Calculated properties

compound	case	functional	remark	result
orthorhombic Hf0.5Zr0.5O2(100) on amorphous SiO2	O vacancy (charge 0; 3.3 Å into the amorphous SiO2 from the interface; nearest its centre are Si at 1.3 Å, Si at 1.4 Å and O at 2.3 Å) in a stack	PBEsol on HSE06 geometries	atoms' shifts narrowly missed their lab check; one small model of the interface; the alloy is an ordered stand-in	change in initial-state Si 2p binding energy caused by the defect at one atom 3.7 Å from its centre 0.04 eV; change in initial-state Si 2p binding energy caused by the defect at one atom 3.8 Å from its centre -0.06 eV; change in initial-state O 1s binding energy caused by the defect at one atom 3.8 Å from its centre -0.07 eV
Ga2O3 (amorphous)	O atom (bonded to 3 Ga at 1.89 to 1.94 Å) (the lower in coupling of 2 such), sample 3, generated by quenching, no defect introduced	r2SCAN with semicore states	such values missed their lab check; a learned potential made the glass	oxygen-17 quadrupolar coupling C_Q 5.49 MHz
SiBr3Cl_ads → SiBr3_ads + Cl_ads on silicon-terminated tetragonal MoSi2(112)	-	optB88-vdW//rev-vdW-DF2	not checked against measurements	reaction energy with each species adsorbed separately -1.54 eV
layered hexagonal (held flat) ZnO with uncompensated vacancies on 2.08% of the O sites	Zn48O47 supercell, zero stress	HSE06 on r2SCAN+rVV10 geometries	this method missed its lab check	calculated band-gap energy (counting any defect levels) 2.0 eV
hydrogen interstitial in the subsurface region of Mo(110)	weakest-bound of 8 H_ads per cell (14.3 nm⁻²) taken to its lowest-energy H_sub site ≤ 2.15 Å deep, the rest remaining H_ads	rev-vdW-DF2	-	magnitude of the largest host-atom displacement from all H in the simulation cell 0.16 angstrom; total strain energy of the substrate in the simulation cell, arising from all its H atoms 0.47 eV
molybdenum on the Ru sublattice at the Σ3 (112)[1-10] symmetric tilt grain boundary in RuAl with the CsCl structure	GB solute coverage = 1.15 atoms nm⁻²	RPBE	not checked against measurements	minimum E_seg with respect to an equivalent bulk RuAl site (negative if bound) -0.63 eV
zinc-blende Ge0.5Si0.5	Ru_{i}, dopant-favourable growth limit, μ_Ru − μ_Ru(elemental) = -1.7 eV	r2SCAN with HSE06 band edges	a lower state may be missing; not checked against measurements	defect formation energy of the +1 charge state for E_F at the valence band edge 3.53 eV; defect formation energy of the 0 charge state for E_F at the valence band edge 3.69 eV; defect formation energy of the -1 charge state for E_F at the valence band edge 4.79 eV; defect formation energy of the -2 charge state for E_F at the valence band edge 6.18 eV; formation energy ΔE_f with the Fermi level at the center of the bandgap 3.69 eV
aluminium oxide	recoiling Al atom, corundum lattice, 190-atom box at 0 K, 42.8 eV transferred to an atom with 6 bonds to O, knock-on direction roughly 3° from [11-20], 29° from heading straight at a bonded atom, Al atom 4.8 Å ahead lying 0.2 Å off the initial line of flight, single simulation	r2SCAN molecular dynamics	-	potential energy relative to the perfect crystal at 37.33 fs 26.10 eV; potential energy relative to the perfect crystal at 54.61 fs 27.41 eV; potential energy relative to the perfect crystal at 80.36 fs 22.25 eV; potential energy relative to the perfect crystal at 122.11 fs 21.19 eV; potential energy relative to the perfect crystal at 181.28 fs 18.92 eV; potential energy relative to the perfect crystal at 270.17 fs 16.00 eV
amorphous-phase AlOF	reaction Al* + 3 F* + 3 HCOOH(g) → Al vacancy + Al(HCOO)3(g) + 3 HF(g) at a top Al atom (originally bonded to 4 F and 2 O), 1.39 nm² cell of a rebuilt version of the surface	RPBE//r2SCAN+rVV10	r2SCAN+rVV10 missed its lab check on which materials etch; one site of one small amorphous model	energy of the overall reaction per atom removed 3.42 eV
amorphous SiO2 with 4.1 OH/nm²	methoxo(methyl)bis(methylcyclopentadienyl)hafnium adsorbed on a full inhibitor layer of trimethoxy(propyl)silane (bound by Si(nPr)(OMe)3 + H* → SiC5H13O2* + CH4O; 2.8 per nm²), A = 1.45 nm² per cell	rev-vdW-DF2//r2SCAN+rVV10	not checked against measurements; one patch of a glass that a learned potential made; the slab has a lower form	molecular adsorption energy, E(surface + molecule) − E(surface) − E(molecule) -0.66 eV
amorphous indium gallium zinc oxide with an atomic ratio of In:Ga:Zn = 1:3:6	Zn atom (neighbours O at 1.94, 2.00 and 2.03 Å; H at 1.67 Å; nearest metal Zn at 2.75 Å; 1.67 Å from the defect) at an O vacancy holding one H (charge +1; as H on metal; the missing O was bonded to 1 Ga and 3 Zn; nearest metals Zn at 1.8 Å, Zn at 1.9 Å, Zn at 2.3 Å, Ga at 2.8 Å and Zn at 3.3 Å)	LAK ΔSCF on r2SCAN geometries	not checked against measurements; a learned potential made the glass; without the cell's charged background, about 0.2 eV higher per unit of positive charge	Zn 2p BE shift vs. mean Zn BE of the defect-free film 0.44 eV
clean (110) surface of Cu	reaction MoCl5 → MoCl4* + Cl* (dissociative adsorption), A = 1.08 nm² per surface cell	RPBE//r2SCAN+rVV10	r2SCAN+rVV10 missed its lab check on barriers	transition-state energy relative to the adsorbed state 0.29 eV; ΔE_TS with reactants at infinite separation as reference -1.88 eV; energy barrier of the reverse step 0.45 eV